Computed values

Calculations on neutral interstitial H in MnBi2Se4 (I41/amd) (supercell of 28 atoms) with RS-DDH yield a calculated widest DOS gap near the Fermi level E_F of 0.929 eV, a calculated HOMO-LUMO gap of 0.929 eV, a M_tot per cell of 1 Bohr magnetons and a maximum local spin moment of 4.343 Bohr magnetons.